Calculated properties

Compound & Symmetry & System & Functional & Result \\
\hline
ZnInAsSe & Pmn21 & - & r²SCAN+rVV10 & volume 25.3 Å³/atom \\
SrMgCoN₂(201̄) & C2/m, #12 & - & DFT-r2SCAN & surface energy 0.62 J/m2 \\
Pb₂In₃Cl₇ & Cmc2₁, #36 & - & DFT-r2SCAN & density 4.27 g/cm³; energy above competing phases 45 meV/atom; cohesive energy 2.97 eV/atom \\
BaCdO₂ & Pnma, #62 & - & r²SCANh & formation energy -2.05 eV/atom \\
HfMnSi & Pnma & (210) surface & DFT-r2SCAN & surface energy 1.98 J/m2 \\
Ti(CO3)2 & P21/c & - & DFT-r2SCAN & formation energy -1.97 eV/atom \\
Cu(IO3)2 & P21 & - & r²SCAN+U & shear modulus 21 GPa; Young's modulus 52 GPa \\
NaSrCu & P3̄m1, #164 & - & DFT-r2SCAN & bulk modulus 14 GPa \\